1. LiGdHg10Se4S8 in P1: r2SCAN+rVV10 volume per atom 25.7 Å³ per atom
2. Zn2GaSbN4 in P-3m1: DD-r2SCANH with spin-orbit coupling calculated VBM–CBM gap 1.23 eV
3. CaF2 in Fm-3m: r2SCAN+rVV10 magnetization M 0.00 μB per atom
4. Heusler Ni2MnSn: DFT-r2SCAN maximum magnetic moment on an individual atom 3.84 μB, saturation magnetization 0.95 T, absolute spin polarisation at the Fermi level 22 %, ferromagnetic stabilization energy relative to the lowest competing magnetic order 83 meV per magnetic atom [lab value: saturation magnetisation = 0.754 T (full Heusler, approximate value)]
5. LiAlS2 in P-4m2, (112) slab: r2SCAN+rVV10 surface formation energy 0.77 J/m²
6. AlPaBr6Cl2 in C2: DFT-r2SCAN magnetization M 0.00 μB per atom
7. TiCoRu2Al2 in P3m1: DFT-r2SCAN bulk modulus K 210 GPa
8. Co2O3 in Pbcn: DFT-r2SCAN volume per atom 8.2 Å³ per atom
9. MgZn3TeS3 in Cm: the study of doping limits (r2SCAN+rVV10, against HSE06's band edges) n-type doping limit below the CBM 0.16 eV, p-type doping limit above the VBM 0.06 eV
10. IrB2 in C2/m, (11-1) slab: DFT-r2SCAN surface formation energy 1.05 J/m²
11. AgRh2O4 in P2/m: DFT-r2SCAN ρ 6.25 g/cm3, energy above the convex hull of competing phases 106 meV per atom, cohesive energy of the solid 4.30 eV/atom, DOS at the Fermi level 0.27 per eV per atom
12. V3O in C2/m, (20-1) surface: DFT-r2SCAN surface formation energy 2.46 J/m²